With r2SCAN meta-GGA, we obtain for Rb2AgZrOF5 (I4mm) a hole mass (harmonic mean over directions) of 1.671 m_e.